{"formula": "In3VSe4", "sg": "I-43m", "xc": "r2SCAN", "lowest optical phonon at the zone centre (negative if imaginary) [cm⁻¹]": 29.12}
{"formula": "BeScAlSe4", "sg": "I-4", "xc": "PBEsol", "lowest optical phonon at the zone centre (negative if imaginary) [cm⁻¹]": 68.56, "mean electronic relative permittivity": 6.495, "long-wavelength refractive index (mean over directions)": 2.549, "birefringence (extraordinary less ordinary index)": -0.044}
{"formula": "Hg4Se3Te", "sg": "R3m", "case": "-1.2% biaxial strain in the (11-20) plane", "xc": "Stillinger-Weber (force field)", "lowest optical phonon at the zone centre (negative if imaginary) [cm⁻¹]": 28.64}
{"formula": "BeZn7S5Se3", "sg": "P3m1", "xc": "PBEsol", "lowest optical phonon at the zone centre (negative if imaginary) [cm⁻¹]": 30.83, "mean electronic relative permittivity": 6.413, "mean lattice thermal conductivity at 300 K [W/(m K)]": 14.07, "lattice thermal conductivity across the c axis at 300 K [W/(m K)]": 15.73, "lattice thermal conductivity along the c axis at 300 K [W/(m K)]": 10.77, "mean lattice thermal conductivity at 300 K with a single isotope of each element [W/(m K)]": 14.76}
{"formula": "ScCuS2", "sg": "P-42_1m", "xc": "r2SCAN+D3(BJ)", "lowest optical phonon at the zone centre (negative if imaginary) [cm⁻¹]": 84.50}
{"formula": "strontium stannate", "sg": "Pm-3m", "case": "pressure: 10 GPa", "xc": "r2SCAN", "lowest optical phonon at the zone centre (negative if imaginary) [cm⁻¹]": 111.8, "mean electronic relative permittivity": 3.757, "long-wavelength refractive index (mean over directions)": 1.938, "birefringence (extraordinary less ordinary index)": 0.000}
{"formula": "CsRbCaCl4", "sg": "I4mm", "xc": "PET-OMat-S (machine-learned potential)", "lowest optical phonon at the zone centre (negative if imaginary) [cm⁻¹]": 10.43}
{"formula": "CsK2TlCl4", "sg": "P2/m", "case": "(001) in-plane biaxial strain of +2.4%, no out-of-plane cell relaxation", "xc": "r2SCAN", "lowest optical phonon at the zone centre (negative if imaginary) [cm⁻¹]": 25.33, "mean electronic relative permittivity": 2.565, "long-wavelength refractive index (mean over directions)": 1.602}
{"formula": "Y2NiMg", "sg": "P4/mmm", "xc": "PBEsol", "lowest optical phonon at the zone centre (negative if imaginary) [cm⁻¹]": 88.43, "resistivity from phonons at 300 K (in the basal plane) [μΩ cm]": 23.28, "electron-phonon coupling constant λ": 0.384, "electrons' mean free path at 300 K [nm]": 5.801}
{"formula": "Mo2SSe2Te", "sg": "P3m1", "case": "lattice parameters set to Hf2SSe2Te values", "xc": "r2SCAN+rVV10", "lowest optical phonon at the zone centre (negative if imaginary) [cm⁻¹]": 13.03}
{"formula": "lithium hexafluoroarsenate", "sg": "Fm-3m", "xc": "r2SCAN", "lowest optical phonon at the zone centre (negative if imaginary) [cm⁻¹]": -59.72}
{"formula": "Ag2YGaSe4", "sg": "I-4", "xc": "PBEsol", "lowest optical phonon at the zone centre (negative if imaginary) [cm⁻¹]": 17.67}
{"formula": "defect chalcopyrite cadmium thioaluminate", "sg": "I-4", "xc": "r2SCAN", "lowest optical phonon at the zone centre (negative if imaginary) [cm⁻¹]": 90.65, "mean electronic relative permittivity": 4.647, "long-wavelength refractive index (mean over directions)": 2.156, "birefringence (extraordinary less ordinary index)": -0.029}
{"formula": "1T-titanium disulfide", "case": "shear strain of +3.38% between the [11-20] and [1-100] directions", "xc": "rVV10", "lowest optical phonon at the zone centre (negative if imaginary) [cm⁻¹]": 104.2}
{"formula": "VPd", "sg": "Pmma", "case": "+0.75% [100] uniaxial strain", "xc": "MEAM (force field)", "lowest optical phonon at the zone centre (negative if imaginary) [cm⁻¹]": 110.9}
{"formula": "Y2HfO5", "sg": "C2/c", "xc": "PBEsol", "lowest optical phonon at the zone centre (negative if imaginary) [cm⁻¹]": 93.78, "mean electronic relative permittivity": 4.271, "long-wavelength refractive index (mean over directions)": 2.067}